compound  space group  functional  unscreened free-electron (Drude) plasma energy [eV]  unscreened plasma energy (minimum over polarisation directions) [eV]  plasmonic figure of merit −ε′/ε″ at 633 nm  solar absorptivity of the opaque material [%]  light transmittance τ_v of a 10 nm layer [%]  hyperbolic window width [eV]
orthorhombic Pt3Pd4Ti  Immm  r2SCAN  4.12  3.11  0.48  30  14  0.00